{"formula": "the gas-phase insertion Ti(CH3)Cl3 + SiH2 → Ti(SiH2CH3)Cl3", "xc": "PW6B95-D3(BJ)//ωB97X-D3(BJ)", "remark": "the same calculation in ωB97M-V missed its lab check on activation energies", "activation enthalpy at 298 K (from separated reactants, singlet path) [kJ/mol]": -9.6}
{"formula": "the gas-phase reaction MoO2Br2 + cyclo[OSiH2OSiH2] → MoO2(OSiH2OSiH2Br)Br", "case": "second reactant: a molecular model of a siloxane ring of two Si; surface modeled: silica", "xc": "CCSD(T)//ωB97X-D3(BJ)", "remark": "not checked against measurements; its basis overbinds saddles with such heavy atoms, so the barrier is probably too low", "activation enthalpy at 298 K (from separated reactants, singlet path) [kJ/mol]": -7.5}
{"formula": "gas-phase reaction BBr3 + NH3 → BBr2(NH2) + HBr", "xc": "ωB97M(2)//PBE0-D3(BJ)", "remark": "not checked against measurements; the barrier from the reactants' complex may be much higher", "activation enthalpy at 298 K (one step, from separated reactants) [kJ/mol]": 3.4}
{"formula": "gas-phase reaction Ge(vinyl)Cl3 → GeHCl3 + C2H2", "xc": "r2SCAN-D4//PBE0-D3(BJ)", "remark": "not checked against measurements", "activation enthalpy at 298 K (one step) [kJ/mol]": 388.1}
{"formula": "gas-phase reaction AuMe3(PMe3) + H2O → AuMe2(OH)(PMe3) + CH4", "xc": "PBE0-D3(BJ)", "remark": "not checked against measurements; the barrier from the reactants' complex may be much higher", "activation enthalpy at 298 K (one step, from separated reactants) [kJ/mol]": 128.8, "activation entropy at 298 K and 1 bar (one step, from separated reactants) [J/(mol K)]": -143}
{"formula": "gas-phase reaction NbCl5 + HF → NbFCl4 + HCl", "xc": "r2SCAN-D4//PBE0-D3(BJ)", "remark": "not checked against measurements; the barrier from the reactants' complex may be much higher", "activation enthalpy at 298 K (one step, from separated reactants) [kJ/mol]": -11.1}
{"formula": "gas-phase oxidative addition IrCp(CO) + H2 → IrH2Cp(CO)", "xc": "PW6B95-D3(BJ)//ωB97X-D3(BJ)", "remark": "the same calculation in ωB97M-V missed its lab check on activation energies; strong spin-orbit coupling is left out", "activation enthalpy at 298 K (from separated reactants, triplet path) [kJ/mol]": 52.5}
{"formula": "gas-phase reaction Ru(thd)2(CO)2 + H2 → RuH(thd)(CO)2 + Hthd", "case": "thd: 2,2,6,6-tetramethyl-3,5-heptanedionato", "xc": "ωB97M(2)//PBE0-D3(BJ)", "remark": "not checked against measurements; oxidative addition wasn't searched", "activation enthalpy at 298 K (one step, from separated reactants) [kJ/mol]": 165.7}
{"formula": "the gas-phase reaction Hf(NMe2)3(NEt2) → Hf(NHEt)(NMe2)3 + C2H4", "xc": "ωB97M(2)//PBE0-D3(BJ)", "remark": "not checked against measurements", "activation enthalpy at 298 K (one step) [kJ/mol]": 275.2}
{"formula": "gas-phase reaction Sn(NMe2)4 + H2S → Sn(NMe2)3(SH) + HNMe2", "xc": "r2SCAN-D4//PBE0-D3(BJ)", "remark": "not checked against measurements; the reactants first form a complex; the barrier from the reactants' complex may be much higher", "activation enthalpy at 298 K (one step, from separated reactants) [kJ/mol]": -20.6}
{"formula": "gas-phase reaction Ti(NEt2)4 + H2O → Ti(NEt2)3(OH) + HNEt2", "xc": "ωB97M(2)//PBE0-D3(BJ)", "remark": "not checked against measurements; the barrier from the reactants' complex may be much higher", "activation enthalpy at 298 K (one step, from separated reactants) [kJ/mol]": -1.1}
{"formula": "gas-phase silylation TiCpCl3 + SiH4 → Ti(SiH3)Cl3 + CpH", "xc": "PBE0-D3(BJ)//ωB97X-D3(BJ)", "remark": "not checked against measurements", "activation enthalpy at 298 K (from separated reactants, singlet path) [kJ/mol]": 242.2}
{"formula": "the gas-phase reaction AlH2F → AlH + HF", "xc": "RPBE//PBE0-D3(BJ)", "remark": "the same calculation in ωB97M-V missed its lab check on main-group barriers", "activation enthalpy at 298 K (one step) [kJ/mol]": 293.2}
{"formula": "SiCl4 + SiCl2 → Si2Cl6 (insertion, gas phase)", "xc": "PW6B95-D3(BJ)//ωB97X-D3(BJ)", "remark": "the same calculation in ωB97M-V missed its lab check on activation energies", "activation enthalpy at 298 K (from separated reactants, singlet path) [kJ/mol]": 42.8}
{"formula": "gas-phase reaction HfCl4 + cyclo[NHSiH2NHSiH2] → Hf(cyclo[NSiH2NHSiH2])Cl3 + HCl", "case": "second reactant: a molecular model of a silazane ring of two Si; surface modeled: silicon nitride", "xc": "r2SCAN-D4//ωB97X-D3(BJ)", "remark": "not checked against measurements; the saddle lies below the separated products; a structure keeps a stray imaginary mode", "activation enthalpy at 298 K (from separated reactants, singlet path) [kJ/mol]": 40.0}
{"formula": "gas-phase reaction Hf(CH3O)(MeCp)2(CH3) + Si(NH2)4 → Hf(NHSi(NH2)3)(MeCp)2(CH3) + CH3OH", "case": "second reactant: a molecular model of an amino group; surface modeled: silicon nitride", "xc": "ωB97M-V//ωB97X-D3(BJ)", "remark": "not checked against measurements", "activation enthalpy at 298 K (from separated reactants, singlet path) [kJ/mol]": 56.7}
{"formula": "gas-phase reaction SiEtF3 → SiHF3 + C2H4", "xc": "CCSD(T)//PBE0-D3(BJ)", "remark": "not checked against measurements", "activation enthalpy at 298 K (one step) [kJ/mol]": 366.2}
{"formula": "protonolysis reaction SiHCl3(g) + H2O2(g) → SiCl3OOH(g) + H2(g)", "xc": "PBE0-D3(BJ)//ωB97X-D3(BJ)", "remark": "the same calculation in ωB97M-V missed its lab check on activation energies", "activation enthalpy at 298 K (from separated reactants, singlet path) [kJ/mol]": 124.9}
{"formula": "the gas-phase reaction Zr(NHiPr)(NMe2)3 → ZrH(NMe2)3 + HN=CMe2", "xc": "ωB97M-V//PBE0-D3(BJ)", "remark": "not checked against measurements; the saddle lies below the separated products", "activation enthalpy at 298 K (one step) [kJ/mol]": 137.5, "Gibbs energy of activation at 298 K and 1 bar (one step) [kJ/mol]": 142, "Gibbs energy of activation at 500 K and 1 bar (one step) [kJ/mol]": 144, "Gibbs energy of activation at 700 K and 1 bar (one step) [kJ/mol]": 146}
{"formula": "gas-phase reaction BH2F → BH + HF", "xc": "ωB97M(2)//PBE0-D3(BJ)", "remark": "not checked against measurements; the saddle lies below the separated products", "activation enthalpy at 298 K (one step) [kJ/mol]": 481.6}
{"formula": "gas-phase reaction GeH3(SiH3) → GeH2 + SiH4", "xc": "ωB97M-V//PBE0-D3(BJ)", "remark": "this method missed its lab check; the saddle lies below the separated products", "activation enthalpy at 298 K (one step) [kJ/mol]": 149.5, "Gibbs energy of activation at 298 K and 1 bar (one step) [kJ/mol]": 147, "Gibbs energy of activation at 500 K and 1 bar (one step) [kJ/mol]": 146, "Gibbs energy of activation at 700 K and 1 bar (one step) [kJ/mol]": 146}
{"formula": "homogeneous gas reaction in which Ni(CO)3 oxidatively adds Si2H6 to afford Ni(SiH3)2(CO)3", "xc": "r2SCAN-D4//ωB97X-D3(BJ)", "remark": "the same calculation in ωB97M-V missed its lab check on activation energies", "activation enthalpy at 298 K (from separated reactants, singlet path) [kJ/mol]": 0.5}
{"formula": "gas-phase reaction Ga(tBu)Cl2 → GaHCl2 + Me2C=CH2", "xc": "ωB97M(2)//PBE0-D3(BJ)", "remark": "the same calculation in ωB97M-V missed its lab check", "activation enthalpy at 298 K (one step) [kJ/mol]": 198.9}
{"formula": "abstraction reaction Zn(CH3)2 + H → Zn(CH2)(CH3) + H2 in the gas phase", "xc": "ωB97M-V//ωB97X-D3(BJ)", "remark": "this method missed its lab check on activation energies", "activation enthalpy at 298 K (from separated reactants, doublet path) [kJ/mol]": 33.6}